Simulation summary

When the Si-Si bond-cleavage reaction of Si(NH2)3-SiH3 with HF2⁻ in aqueous medium (Si-rich silicon nitride cluster model) (3 additional explicit H₂O, etchant at 1 mol L⁻¹, associative reaction path) is calculated with ωB97M-V/C-PCM//B3LYP-D4 (remark: this method missed its lab check; probably overstates the barrier, as another protonated group would leave first; a lower path may exist), the ΔG‡ at 25 °C (maximum rise in G from the reactants or any prior minimum) is 64.0 kJ mol⁻¹ and the log10 of the Eyring rate constant per bond (s⁻¹) at 25 °C and 1 M etchant is 1.6.
We ran ωB97M-V/SMD//B3LYP-D4 on the aqueous cleavage of the Sn-O bond of SnF3-OSi(OH)3 (a cluster model of a silicate of Sn) by H2O2 (keeping its O-O bond) (3 further explicit waters, etchant at 1 mol/L, a path on which the metal first binds the new group) (remark: this method missed its lab check; the metal has fewer neighbors than in many solids, so may react far more easily than its film; the metal may hold too few waters; ωB97M-V's barriers on metals are below measured ones; forms with a further bridge, which can be much lower, were left out) and found that its ΔG‡ at 25 °C (maximum rise in G from the reactants or any prior minimum) is 60.8 kJ mol⁻¹ and its log10 of the Eyring rate constant per bond (s⁻¹) at 25 °C and 1 M etchant is 2.1.
We ran ωB97M-V/C-PCM//B3LYP-D4 on the H3PO4-aided B-O hydrolysis step in the aqueous etching of borosilicate glass (cluster model BF2-OSi(OH)3) (3 additional explicit H₂O, etchant at 1 mol L⁻¹, associative reaction path) (remark: this method missed its lab check; a deeper minimum may come first, from which it would be higher) and found that its ΔG‡ at 25 °C (maximum rise in G from the reactants or any prior minimum) is 41.8 kJ mol⁻¹ and its log10 of the Eyring rate constant per bond (s⁻¹) at 25 °C and 1 M etchant is 5.5.
When Si(SiH3)(OH)2-H + HF + H3O⁺ (aq), Si-H bond cleavage (Si cluster) (extra explicit H2O: 3, etchant: 1 mol/L, preassociated, mechanism: associative) is calculated with PBE0-D3(BJ)/SMD//B3LYP-D4 (remark: this method missed its lab check), the ΔG‡ at 25 °C (maximum rise in G from the reactants or any prior minimum) is 62.2 kJ mol⁻¹ and the common logarithm of the transition-state theory (TST) rate per bond per second with 1 molar pre-associated etchant at 25 °C is 1.9.
When Hf–O rupture in Hf(OH)3–OZr(OH)3 by O–O-retaining H2O2 in aqueous medium (cluster model, doped or mixed HfO2) (pathway other than the lowest located, new ligand first coordinates at the metal center, 3 additional waters treated explicitly, 1 molar etchant) is calculated with ωB97M-V/C-PCM//B3LYP-D4 (remark: this method missed its lab check; the metal has fewer neighbors than in many solids, so may react far more easily than its film; the metal may hold too few waters; ωB97M-V's barriers on metals are below measured ones; forms with a further bridge, which can be much lower, were left out), the ΔG‡ at 25 °C (maximum rise in G from the reactants or any prior minimum) is 65.5 kJ mol⁻¹.
When the oxidation of the Ge–Ge bond in the Ge model cluster GeH2(GeH3)-GeH3 by aqueous H2O2 (+2 explicit H2O, 1 M etchant, 1-step oxidation) is calculated with ωB97M-V/SMD//B3LYP-D4 (remark: this method missed its lab check; ωB97M-V's barriers for Ge and SiGe are far above those from measured etch rates), the ΔG‡ at 25 °C (maximum rise in G from the reactants or any prior minimum) is 167.4 kJ mol⁻¹, the log10 of the Eyring rate constant per bond (s⁻¹) at 25 °C and 1 M etchant is -16.5 and the decimal logarithm of the second-order Eyring rate coefficient per bond in dm³ mol⁻¹ s⁻¹ at 25 °C and infinite dilution is -16.5.
When aqueous-phase Ge-O bond scission by HF in the SiGe oxide model cluster Ge(OH)3-OSiH3 (1 M etchant, no further explicit water, associative path) is calculated with r2SCAN-D4/SMD//B3LYP-D4 (remark: this method missed its lab check), the ΔG‡ at 25 °C (maximum rise in G from the reactants or any prior minimum) is 71.9 kJ mol⁻¹ and the log10 of the Eyring rate constant per bond (s⁻¹) at 25 °C and 1 M etchant is 0.2.
We ran LC-ωPBE-D3(BJ)/SMD//B3LYP-D4 on the Si–Si bond-breaking reaction in H2O solution between the HF2⁻ anion and the SiH-Si backbond of the H-saturated Si9 single-dimer cluster representing the Si(100) surface (with 3 extra explicit water molecules and 1 M etchant, via an associative route other than the lowest route identified) (remark: this method missed its lab check; rough, as a constrained structure stands in for a saddle) and found that its ΔG‡ at 25 °C (maximum rise in G from the reactants or any prior minimum) is 124.1 kJ mol⁻¹.
We ran r2SCAN-D4/SMD//B3LYP-D4 on the aqueous cleavage of the Zr-O bond of Zr(OH)3-OZr(OH)3 (a cluster model of ZrO2) by HF2⁻ (6 further explicit waters, etchant at 1 mol/L, an alternative to the lowest path found, a path on which the metal first binds the new group) (remark: this method missed its lab check; the metal has fewer neighbors than in many solids, so may react far more easily than its film; the metal may hold too few waters; ωB97M-V's barriers on metals are below measured ones; forms with a further bridge, which can be much lower, were left out) and found that its ΔG‡ at 25 °C (maximum rise in G from the reactants or any prior minimum) is 51.9 kJ mol⁻¹.
When Ge(SiH3)2(OH)–SiH3 + H3O⁺(aq) (Ge–Si acid hydrolysis, SiGe cluster model) (cluster + 3 explicit waters, 1 mol dm⁻³ etchant, competing non-lowest path, dissociative) is calculated with ωB97M-V/C-PCM//B3LYP-D4 (remark: this method missed its lab check; rough, as a constrained structure stands in for a saddle; probably too high, as the hydronium must stay beside the bond; ωB97M-V's barriers for Ge and SiGe are far above those from measured etch rates), the ΔG‡ at 25 °C (maximum rise in G from the reactants or any prior minimum) is 195.5 kJ mol⁻¹.
When Ge-H bond breaking of Ge(GeH3)3-H, modeling germanium, by water with the help of NH3 in aqueous medium (explicit solvation by 3 extra waters, 1 molar etchant, direct channel, not via an adduct) is calculated with ωB97M-V/SMD//B3LYP-D4 (remark: this method missed its lab check; ωB97M-V's barriers for Ge and SiGe are far above those from measured etch rates), the ΔG‡ at 25 °C (maximum rise in G from the reactants or any prior minimum) is 150.2 kJ mol⁻¹, the log10 of the Eyring rate constant per bond (s⁻¹) at 25 °C and 1 M etchant is -13.5 and the decimal logarithm of the second-order Eyring rate coefficient per bond in dm³ mol⁻¹ s⁻¹ at 25 °C and infinite dilution is -13.5.
When the aqueous cleavage of the Sc-O bond of Sc(OH)F(H2O)-OSc(OH)2(H2O) (a cluster model of Sc2O3) by HF (3 further explicit waters, etchant at 1 mol/L, a path on which the metal first binds the new group) is calculated with r2SCAN-D4/SMD//B3LYP-D4 (remark: this method missed its lab check; the metal has fewer neighbors than in many solids, so may react far more easily than its film; the metal may hold too few waters; ωB97M-V's barriers on metals are below measured ones; forms with a further bridge, which can be much lower, were left out), the ΔG‡ at 25 °C (maximum rise in G from the reactants or any prior minimum) is 41.5 kJ mol⁻¹ and the log10 of the Eyring rate constant per bond (s⁻¹) at 25 °C and 1 M etchant is 5.5.
When B-O bond cleavage in B(OH)F-OSi(OH)3 (a borosilicate glass cluster model) by H3PO4 with H3O⁺ in aqueous solution (3 extra explicit H2O, [preassociated etchant] = 1 M, associative alternative to the lowest-energy path found) is calculated with ωB97M-V/C-PCM//B3LYP-D4 (remark: this method missed its lab check), the ΔG‡ at 25 °C (maximum rise in G from the reactants or any prior minimum) is 64.4 kJ mol⁻¹.
When the rupture of the Si–N bond of Si(OH)F2-NHSiH3 (a molecular model of silicon nitride) by the HF2⁻ anion together with the NH4⁺ cation in water (extra explicit H2O: 3, etchant: 1 mol/L, preassociated, mechanism: associative) is calculated with LC-ωPBE-D3(BJ)/SMD//B3LYP-D4 (remark: this method missed its lab check; ωB97M-V's Si-N barriers are far below those from measured etch rates), the ΔG‡ at 25 °C (maximum rise in G from the reactants or any prior minimum) is 33.9 kJ mol⁻¹ and the common logarithm of the transition-state theory (TST) rate per bond per second with 1 molar pre-associated etchant at 25 °C is 6.8.
When the aqueous cleavage of the Si-C bond of Si(OH)3-CH3 (a cluster model of a low-k organosilicate) by F⁻ (2 further explicit waters, etchant at 1 mol/L, associative path) is calculated with ωB97M-V/SMD//B3LYP-D4 (remark: this method missed its lab check), the ΔG‡ at 25 °C (maximum rise in G from the reactants or any prior minimum) is 144.7 kJ mol⁻¹, the log10 of the Eyring rate constant per bond (s⁻¹) at 25 °C and 1 M etchant is -12.6 and the decimal logarithm of the second-order Eyring rate coefficient per bond in dm³ mol⁻¹ s⁻¹ at 25 °C and infinite dilution is -12.6.
When the aqueous Si(GeH3)3-OH + HF + H3O⁺ reaction (Si–O cleavage, SiGe cluster model) (extra explicit H2O: 3, etchant: 1 mol/L, preassociated, mechanism: associative) is calculated with r2SCAN-D4/SMD//B3LYP-D4 (remark: this method missed its lab check; rough, as its top isn't a saddle), the ΔG‡ at 25 °C (maximum rise in G from the reactants or any prior minimum) is 54.6 kJ mol⁻¹ and the common logarithm of the transition-state theory (TST) rate per bond per second with 1 molar pre-associated etchant at 25 °C is 3.2.